Calculated properties

r2SCAN+U predicts that CaCuMn₂O₆ (C2/m, monoclinic) has an E_f of -2.0 eV/atom. DFT-r2SCAN predicts that ordered In₀.₇₅Al₀.₂₅N (Pmn2₁, orthorhombic) has a B0 of 157 GPa. DFT-r2SCAN gives Mn₃Fe₁₃ (Amm2, orthorhombic) a magnetic moment per atom of 2.3 μB/atom. DFT-r2SCAN gives pyrochlore Pt₂In₂O₇ an E_f of -1.3 eV/atom. DFT-r2SCAN gives BaBiBS₄ (P1̄, triclinic) a magnetic moment per atom of 0.0 μB/atom. r2SCAN's bands fitted to HSE06's (with spin-orbit coupling) predicts that ordered Mg₀.₈Zn₀.₂Se (I4̄, tetragonal) (temperature: 600, bands: hse06, carriers: electrons, doping: 19) has a band gap used in the calculation (HSE06 with spin-orbit coupling) of 3.28 eV. r2SCAN+rVV10 gives the (1 1 1) surface of bcc SF₆ (Im3̄m, cubic) a γ_surf of 0.1 J m-2. DFT-r2SCAN predicts that YAlC (Cmcm, orthorhombic) has a rigidity modulus of 74 GPa and an elastic modulus (E) of 181 GPa. r2SCAN+U gives Li₂MnV(PO₄)₂F₂ (P1̄, triclinic) a largest atomic magnetic moment of 3.39 μB, a μ_0M_s of 0.00 T and a ferromagnetic stabilization energy relative to the lowest competing magnetic order of -3 meV per magnetic atom. DD-r2SCANH with spin-orbit coupling predicts that CaTi₂SnO₆ (Pmn2₁, orthorhombic) has a smallest vertical gap relative to the band gap Eg, both from DD-r2SCANH of 0.00 eV. DFT-r2SCAN gives ordered Cd₀.₂₅Zn₀.₇₅S (P4̄3m, cubic) a mean atomic volume of 21 Å^3/atom. HSE06+D3 gives InSiS₃ (P3̄1m, trigonal) (temperature: 300, grain: 100) a phonon thermal conductivity along c at 300 K from Boltzmann transport calculations with the HSE06 hybrid functional of 2.74 W m-1 K-1. DFT-HSE06 gives LiGaSe2 (Pna21) a HSE06 hole complexity factor of 0.9, a minimum effective mass of holes over all directions at the HSE06 level of 0.48 mₑ, a maximum effective mass of holes over all directions with the HSE06 hybrid functional of 1.43 mₑ, a smallest HSE06 direct gap between the top two valence bands near the band edge of 0.09 eV, an assured hole complexity factor calculated with the HSE06 hybrid functional of 0.9 and an assured m*_DOS,h (HSE06) of 0.78 mₑ. r2SCANh predicts that In₂AlP₃ (I4̄m2, tetragonal) has a mean atomic volume of 24 Å^3/atom. DFT-r2SCAN gives BiInO₄ (Cmmm, orthorhombic) a rigidity modulus of 65 GPa and an elastic modulus (E) of 172 GPa. DFT-PBEsol gives V₃Al₂O (P4₁32, cubic) a rigidity modulus of 110 GPa and an elastic modulus (E) of 278 GPa.